DFT results

Rhodium substituting for titanium in rutile TiO$_{2}$ (charge 0, spin 1/2, about C2h symmetry, nucleus: Ti with 6 O at 1.92 to 1.99 Å, 3.58 Å from the atom with the most spin, mean of 4 alike) was studied in PBEsol on HSE06 geometries, where its net spin on the atom (in its Voronoi cell) equals 0.005 electrons.
Mg diffusion along the Σ11 [1$\bar{1}$0] symmetric tilt boundary with a (113) boundary plane in fcc Cu was studied in PBEsol (remark: the same calculation in r2SCAN missed its lab check), where its migration barrier of the pair of substitutional Mg and a vacancy on Cu sites (along [1-10]) equals 0.98 eV and its migration barrier of the pair of substitutional Mg and a vacancy on Cu sites (along [33-2]) equals 1.34 eV.
Within r2SCAN, an O atom (neighbours Zn at 1.98 Å (which has 4 O), Zn at 2.05 Å (4 O), Zn at 2.05 Å (4 O), In at 2.22 Å (5 O); 2.46 Å from the defect) at an O vacancy (charge +2; the missing O was bonded to 1 In and 3 Zn; nearest metals Zn at 2.2 Å, In at 2.3 Å, Zn at 2.3 Å, Zn at 2.5 Å and Zn at 3.3 Å) in amorphous In-Zn-O with In:Zn = 1:5 (remark: not checked against measurements; a learned potential made the glass; without the cell's charged background, about 0.2 eV higher per unit of positive charge; with the core hole its sign may differ) is found to have an initial-state O 1s binding-energy shift (relative to its element's mean in the defect-free film) of 0.49 eV and an initial-state O 1s binding-energy shift (relative to the same atom without the defect) of 0.60 eV.
An ordered monolayer of the phosphonic acid C18H39O3P (R-PO(OH)2 → RPO3H* + ½ H2, R = octadecyl) on Ru(0001) (clean surface) (3.97 × 10¹⁴ molecules/cm², 1 per cell) was studied in rev-vdW-DF2 (remark: this kind of calculation missed its lab check), where its monolayer thickness (from the uncoated surface's top atom to the molecules', not counting H) equals 19.0 Å.